Calculated properties

At the r²SCAN level, the (0001) surface of Ir3Sn2Bi (space group P-62m) shows a surface energy γ of 1.1 J/m2.
According to r²SCAN, Cu4Ga5Al (space group P-3m1) has a crystallographic density D_x of 7.04 g/cm^3, a formation energy ΔE_cp relative to the most competing phases of 70 meV per atom, a cohesive energy of the solid of 3.40 eV per atom and an electronic density of states at the Fermi level N(E_F) of 0.33 per eV per atom.
According to Boltzmann equation in r2SCAN, LaBi3Ge3Se9S3 (space group No. 161) (temperature: 300) has a r2SCAN average phonon linewidth-to-frequency ratio at room temperature of 3.9 % and a wave-like tunneling fraction of the lattice thermal conductivity at room temperature calculated with r2SCAN of 49 %.
At the r²SCAN level, Hf3Zr2C2 (space group No. 11) shows an E_form of -0.6 eV per atom.
At the HSE06 level, CaSnSe2 (space group No. 123) shows a total magnetic moment per atom of 0.0 μ_B/atom.
At the Boltzmann equation in r2SCAN+U level, CoMnO3 (space group R-3) (remark: without scattering by spins) shows a κ_lat anisotropy ratio (max/min) at room temperature from BTE calculations using r2SCAN with a Hubbard U correction of 1.33, a lattice thermal conductivity along the least conductive direction at room temperature (BTE, r2SCAN+U) of 15.11 W/mK, a κ_l,avg (300 K, phonon BTE, r2SCAN+U) of 18.42 W/mK and a r2SCAN+U direction-averaged lattice thermal conductivity κ_L for 20 nm grains at room temperature of 5.6 W/mK.
At the r²SCAN level, AlCrP2O2N4 (space group No. 11) shows a total magnetic moment per atom of 0.0 μ_B/atom.
At the r2SCAN+U level, Pb2MnUO6 (space group No. 146) shows a maximum local magnetic moment of 4.18 μB, a saturation magnetization of 0.40 T and an energy of the lowest non-ferromagnetic order relative to the ferromagnetic state of 1.4 meV per magnetic atom.
At the Boltzmann equation in r2SCAN level, Rb2UWSb2O12 (space group No. 3) shows an off-diagonal fraction κ_OD/κ_L at room temperature (BTE, r2SCAN) of 10.00 %, a κ_ph anisotropy ratio (max/min, 300 K, r2SCAN-BTE) of 4.79, a lowest directional κ_L at room temperature (r2SCAN, phonon BTE) of 0.68 W/mK, a r2SCAN average phonon linewidth-to-frequency ratio at room temperature of 2.2 % and a directionally averaged lattice contribution to the thermal conductivity at room temperature (DFT, r2SCAN) of 2.27 W/mK.
According to r2SCAN+rVV10, BaCaHgSb2 (space group Cmc21) has a mean atomic volume of 34 Å³ per atom.
At the optB86b-vdW level, Ge3SiS8 (space group No. 9) shows a mean atomic volume of 24 Å³ per atom.
At the r2SCAN+rVV10 level, ZnSi3SbAs (space group No. 164) shows an E_form of 0.0 eV per atom.
According to the Boltzmann equation for a metal (r2SCAN, scaled by Ziman's formula, with PBEsol's spin-orbit correction), TaMo3 (space group No. 123) (spin-orbit: if heavy) has a Ziman resistivity ρ_e-ph at T = 77 K (r²SCAN plus SOC correction, if any) of 0.54 uOhm cm.
At the r2SCAN+rVV10 level, AgScTe2 (space group No. 166) shows a mean atomic volume of 26 Å³ per atom.
At the r2SCAN, of the electrons alone, at long wavelengths level, BaNbO2N (space group Pmc21) shows an optical birefringence of 0.131 and an optical index n of 2.410.
At the r²SCAN level, Sc2MoC2N (space group No. 194) shows a bulk modulus K of 242 GPa.